Simulation summary

We ran MS2 on KNbS3 (No. 160) and found that its atomic volume is 24 A^3/atom.
We ran GFN1-xTB (tight binding) on ordered Ge0.25Si0.75 (No. 156) (pressure: 1.5 GPa) and found that its atomic volume is 22 A^3/atom.